We ran DFT (PBEsol) on HfZr2CrF12 (space group R-3m) (+1.2% biaxial strain parallel to (0001)) and found that its lattice constant a is 5.953 Å, its lattice constant c is 28.03 Å, its density is 3.711 g/cm³, its mean distance to the nearest neighbour is 2.021 Å, its shortest distance from Cr to its first shell of neighbours is 2.149 Å and its longest distance from Cr to its first shell of neighbours is 2.149 Å.
We ran DFT (PBE) on L12 Pd3Sn (space group Pm-3m) (+1% uniaxial strain along [111], other dimensions held) (remark: without LO-TO splitting) and found that its highest zone-center phonon is 183 cm-1.
We ran DFT (PBEsol) on orthorhombic LaTaO4 and found that its longest distance from Ta to its first shell of neighbours is 2.081 Å.
We ran GFN1-xTB (tight binding) on Al4As3P (space group P-43m) and found that its lowest optical phonon at the zone centre (negative if imaginary) is 65.57 cm⁻¹.
We ran MACE-MPA-0 (machine-learned potential) on Mn3Co3Ga2N2 (space group Pmmm) and found that its formation energy is -0.32 eV/atom.
When W2MoSi6 (space group Fmmm) is calculated with DFT (PBE), the lattice constant a is 4.566 Å, the lattice constant b is 7.876 Å, the lattice constant c is 13.70 Å, the density is 8.526 g/cm³ and the mean distance to the nearest neighbour is 2.610 Å.
When SnSi3 (space group R3m) is calculated with DFT (PBE), the lowest optical phonon at the zone centre (negative if imaginary) is 80.95 cm⁻¹.
We ran DFT (PBE) on TaWMo (space group Fmm2) (uniaxial strain ε = -3% along [100]) and found that its lattice constant a is 3.115 Å, its lattice constant b is 4.636 Å, its lattice constant c is 13.66 Å, its density is 15.51 g/cm³, its mean distance to the nearest neighbour is 2.728 Å and its shortest distance from Mo to its first shell of neighbours is 2.702 Å.